Compound & Space group & Case & Method & Remark & Electron affinity [eV] \\
\hline
MgZnSe$_2$(100) & #115 & outermost layer ZnSe, subsurface MgSe, from the bulk band edges & r2SCAN+rVV10 & - & 4.1 \\
CuAlTeSe(11-1) & #9 & outermost layer Se, subsurface Al, from the bulk band edges & r2SCAN & - & 3.6 \\
Ca$_2$CuF$_8$(110) & #12 & outermost layer F, subsurface Cu, from the bulk band edges & HSE06 & The electron affinity lies outside the usual range, so it may be wrong & 9.8 \\
Sb3AsSe6 & P21/m & (10-2) surface, ending in Se over Se and SbAsSe3, from the bulk band edges & r2SCAN+rVV10 & - & 4.8 \\
SrCo$_4$O$_8$(100) & #12 & outermost layer 2 O, subsurface SrCo$_2$, from the bulk band edges & r2SCAN+U & - & 4.3 \\
NiRhF6 & R-3 & (0001) surface, ending in 3 F over Rh, from the bulk band edges & HSE06 & - & 8.3 \\
YSc5N6 & C2/m & (10-1) surface, ending in YSc5N6 over YSc5N6, from the bulk band edges & HSE06 & - & 3.0 \\
CaNi2O3(O2) & Pmmn & (001) surface, ending in 2 O over Ca and O, from the bulk band edges & HSE06 & - & 5.8 \\
Na$_2$Pd$_3$O$_4$(013) & #71 & outermost layer NaO, subsurface Pd, from the bulk band edges & r2SCAN & - & 3.3 \\
SrNdCuS3 & Pnma & (101) surface, ending in Cu over S and S, from the bulk band edges & r2SCAN & 4f levels left out & 4.3 \\
barium pyrovanadate(100) & #2 & outermost layer a half-occupied layer of O, subsurface O, from the bulk band edges & r2SCAN & - & 3.4 \\
BaO$_3$(011) & #41 & outermost layer a half-occupied layer of Ba, subsurface a half-occupied layer of O and O, from the bulk band edges & r2SCAN & - & 0.6 \\
RbUO$_3$Cl(001) & #11 & outermost layer Cl, subsurface RbO, from the bulk band edges & r2SCAN & - & 5.0 \\
SrZnPF(101) & #129 & outermost layer Sr, subsurface ZnF, from the bulk band edges & HSE06 & - & 1.2 \\
HZO(001) & #115 & outermost layer O, subsurface Zr, from the bulk band edges & HSE06 & - & 3.0 \\
Ti$_6$Ga$_2$O(110) & #225 & outermost layer 2 Ti, subsurface Ti$_2$Ga$_2$O, from the bulk band edges & HSE06 & - & 3.5 \\